Calculated properties

1. BiOF [P1]: HSE calculated band gap 4.43 eV [lab value: BiOF (P4/nmm): band gap = 3.6 eV (direct)]
2. Cs2NiBr6 [Fm-3m, no. 225]: r²SCAN net moment 0.00 μB per atom
3. Rb3LiBe4As4 [P2_1/m, no. 11]: r2SCAN+rVV10 volume 25.0 Å³ per atom
4. Li2Ni3RuO8 [P-1, no. 2]: r2SCAN+U net moment 0.00 μB per atom
5. La2Ru2I [P6_3/mmc, no. 194]: r2SCAN+rVV10 density 7.02 g/cm³, energy above competing phases 8 meV/atom, cohesive energy 5.32 eV/atom, states at Fermi level 0.49 per eV per atom
6. NiBe7C2 [I4/mmm]: r²SCAN shear modulus 161 GPa, Young's modulus 375 GPa
7. NaVN2 [Cmce, no. 64]: HSE calculated band gap 1.78 eV
8. CsPbMoF6 [F-43m, no. 216]: r2SCAN+U volume 20.5 Å³ per atom
9. Li2AgSb [F-43m]: GGA-PBE net moment 0.00 μB per atom
10. FeReF7 [Cm, no. 8]: r2SCAN+U largest atomic moment 3.85 μB, magnetisation 0.18 T, lead of parallel spins over the best other order -64 meV per magnetic atom
11. tetragonal lithium metaborate: derived from r2SCAN and from AFQMC on cohesion (with the RPA's size correction) cohesive energy by AFQMC per volume 0.831 eV/Å³
12. CoIBr [Pna2_1, no. 33]: r²SCAN calculated band gap 1.66 eV